DFT (r2SCAN) run on Ca2Pt4CuP3 (#115) finished: N_3d(E_F) of Ca in states/(eV·Ca atom) = 0.26, N_5d(E_F) of Pt in states/(eV·Pt atom) = 0.39, N_3d(E_F) of Cu in states/(eV·Cu atom) = 0.13, N_3p(E_F) of P in states/(eV·P atom) = 0.40
DFT (r2SCAN) run on BaMg2Pt3 (#191) finished: N_5d(E_F) of Ba in states/(eV·Ba atom) = 0.49, N_5d(E_F) of Pt in states/(eV·Pt atom) = 0.21
DFT (r2SCAN) run on Ca2AuZn2P3 (#194) finished: N_3d(E_F) of Ca in states/(eV·Ca atom) = 0.084, N_5d(E_F) of Au in states/(eV·Au atom) = 0.025, N_3d(E_F) of Zn in states/(eV·Zn atom) = 0.002, N_3p(E_F) of P in states/(eV·P atom) = 0.037
DFT (r2SCAN) run on Y2B3C2 (#65) finished: N_4d(E_F) of Y in states/(eV·Y atom) = 0.56, N_2p(E_F) of B in states/(eV·B atom) = 0.17, N_2p(E_F) of C in states/(eV·C atom) = 0.15